DFT results

r2SCAN predicts that ordered In₀.₂₅Ga₀.₅Al₀.₂₅As in I4̄2m (remark: doubtful: it includes the strain energy of another functional's geometry) has a formation energy of -0.47 eV per atom.
PET-OMat-S (machine-learned potential) predicts that ordered In₀.₂₅Ga₀.₅Al₀.₂₅P in I4̄2m has a formation energy of -0.42 eV per atom.
LDA predicts that MoCu in P4/nmm has a formation energy of 0.26 eV per atom.
Experiment gives ZrZn2 (Fd-3m) a formation enthalpy of -148 kJ/mol (298 K). PET-OMat-S (machine-learned potential) gives C15 ZrZn₂ in Fd3̄m a formation energy of -0.30 eV per atom.
PBEsol predicts that HfNbC2 in P4/mmm has a formation energy of -0.82 eV per atom.
PBEsol predicts that W2NiB2 in Immm has a formation energy of -0.50 eV per atom.
PET-OMAD-S (machine-learned potential) predicts that ZrGeC₂ in P3m1 has a formation energy of 0.25 eV per atom.
PBE gives AgAl₃ in P4/mmm a formation energy of -0.02 eV per atom.
PBEsol gives Ga₂NP in Pmc2₁ a formation energy of -0.35 eV per atom.
PBE predicts that TiZr3N4 in P4/mmm has a formation energy of -1.71 eV per atom.
SCAN predicts that InAl₂PAs₂ in P3m1 (remark: doubtful: it includes the strain energy of another functional's geometry) has a formation energy of -0.52 eV per atom.
PBEsol predicts that TiMoN2 in P63/mmc has a formation energy of -1.13 eV per atom.
PBE+D3(BJ) gives ordered Na₀.₇₅Li₀.₂₅Br in Pm3̄m a formation energy of -1.88 eV per atom.
SCAN gives Li₂PtCl₆ in Fm3̄m (remark: doubtful: it includes the strain energy of another functional's geometry) a formation energy of -1.13 eV per atom.
PET-OMAD-S (machine-learned potential) gives ordered Cd₀.₇₅Hg₀.₂₅S in P4̄3m a formation energy of -0.52 eV per atom.
SevenNet-0 (machine-learned potential) gives ZrAgCuAl in P4mm a formation energy of -0.21 eV per atom.